Computed values

FeMnLaSi2 (space group I-4m2, no. 119), neutral antisite silicon on the manganese sublattice, supercell of 25 atoms; PBEsol+DMFT; largest lasting magnetic moment of any d shell in the paramagnetic regime 2.706 Bohr magnetons; maximum instantaneous local moment of a d shell 3.084 Bohr magnetons